## ZnO, Pb_Zn, charge +1, spin 1/2, about C3v symmetry, nucleus: Zn with 4 O at 1.96 to 2.02 Å, 5.19 Å from the atom with the most spin
DFT-HSE06 results
remark: the isotropic part lacks core polarization
⁶⁷Zn A-tensor principal value closest to zero: 0.80 MHz
⁶⁷Zn principal hyperfine coupling constant (intermediate in magnitude): 0.80 MHz
largest-magnitude principal value of the ⁶⁷Zn hyperfine tensor: 1.27 MHz